1. B2BaO6Po (R-3): r2SCAN meta-GGA mean atoms-in-molecules (AIM) charge on Ba 1.69 e, mean atoms-in-molecules (AIM) charge on B 2.41 e, mean atoms-in-molecules (AIM) charge on Po 2.57 e, mean atoms-in-molecules (AIM) charge on O -1.51 e
2. C26H38CuN4O8 (P1): r2SCAN+rVV10 mean atoms-in-molecules (AIM) charge on N -1.33 e, mean atoms-in-molecules (AIM) charge on H 0.05 e, mean atoms-in-molecules (AIM) charge on Cu 1.21 e, mean atoms-in-molecules (AIM) charge on C 0.47 e, mean atoms-in-molecules (AIM) charge on O -1.24 e
3. CaO2SSn (P4mm): r2SCAN meta-GGA mean atoms-in-molecules (AIM) charge on Ca 1.58 e, mean atoms-in-molecules (AIM) charge on Sn 2.31 e, mean atoms-in-molecules (AIM) charge on O -1.35 e, mean atoms-in-molecules (AIM) charge on S -1.19 e
4. CaCl6MnRb2 (Fm-3m): r2SCAN+U+rVV10 mean atoms-in-molecules (AIM) charge on Rb 0.89 e, mean atoms-in-molecules (AIM) charge on Ca 1.58 e, mean atoms-in-molecules (AIM) charge on Mn 1.48 e, mean atoms-in-molecules (AIM) charge on Cl -0.81 e
5. GeLa4S2Se (P2/m): r2SCAN+rVV10 mean atoms-in-molecules (AIM) charge on La 1.59 e, mean atoms-in-molecules (AIM) charge on Ge -1.88 e, mean atoms-in-molecules (AIM) charge on Se -1.45 e, mean atoms-in-molecules (AIM) charge on S -1.51 e
6. OZn (P3m1): r2SCAN meta-GGA mean atoms-in-molecules (AIM) charge on Zn 1.28 e, mean atoms-in-molecules (AIM) charge on O -1.28 e
7. CaHfO6Te (P-31c): r2SCAN meta-GGA mean atoms-in-molecules (AIM) charge on Ca 1.68 e, mean atoms-in-molecules (AIM) charge on Hf 2.72 e, mean atoms-in-molecules (AIM) charge on Te 3.44 e, mean atoms-in-molecules (AIM) charge on O -1.31 e
8. Sc4InSbO (Cmcm): r2SCAN meta-GGA mean atoms-in-molecules (AIM) charge on Sc 1.43 e, mean atoms-in-molecules (AIM) charge on In -2.14 e, mean atoms-in-molecules (AIM) charge on Sb -2.04 e, mean atoms-in-molecules (AIM) charge on O -1.54 e
9. AlMgZn2 (Cmcm): r2SCAN meta-GGA mean atoms-in-molecules (AIM) charge on Mg 1.58 e, mean atoms-in-molecules (AIM) charge on Zn -0.92 e, mean atoms-in-molecules (AIM) charge on Al 0.25 e
10. La8OP3Te4 (R-3m): r2SCAN+rVV10 mean atoms-in-molecules (AIM) charge on La 1.56 e, mean atoms-in-molecules (AIM) charge on P -1.90 e, mean atoms-in-molecules (AIM) charge on O -1.49 e, mean atoms-in-molecules (AIM) charge on Te -1.32 e
11. AlLiPd3 (Cmcm): r2SCAN meta-GGA mean atoms-in-molecules (AIM) charge on Li 0.84 e, mean atoms-in-molecules (AIM) charge on Pd -0.90 e, mean atoms-in-molecules (AIM) charge on Al 1.87 e
12. Al7Ta (Fm-3m): r2SCAN meta-GGA mean atoms-in-molecules (AIM) charge on Ta -0.59 e, mean atoms-in-molecules (AIM) charge on Al 0.08 e
13. Ag3F6Pd (P21/c): r2SCAN meta-GGA mean atoms-in-molecules (AIM) charge on Ag 0.83 e, mean atoms-in-molecules (AIM) charge on Pd 1.53 e, mean atoms-in-molecules (AIM) charge on F -0.67 e
14. Hf2ZrNi2Pd2As4 (Pm): r2SCAN meta-GGA mean atoms-in-molecules (AIM) charge on Hf 1.73 e, mean atoms-in-molecules (AIM) charge on Zr 1.64 e, mean atoms-in-molecules (AIM) charge on Ni -0.22 e, mean atoms-in-molecules (AIM) charge on Pd -0.49 e, mean atoms-in-molecules (AIM) charge on As -0.92 e
15. B2Ca2InIr5 (P4/mbm): r2SCAN meta-GGA mean atoms-in-molecules (AIM) charge on Ca 1.34 e, mean atoms-in-molecules (AIM) charge on Ir -0.71 e, mean atoms-in-molecules (AIM) charge on In 0.63 e, mean atoms-in-molecules (AIM) charge on B 0.13 e
16. AgK2NbS4 (Fddd): r2SCAN+rVV10 mean atoms-in-molecules (AIM) charge on K 0.84 e, mean atoms-in-molecules (AIM) charge on Ag 0.32 e, mean atoms-in-molecules (AIM) charge on Nb 1.85 e, mean atoms-in-molecules (AIM) charge on S -0.96 e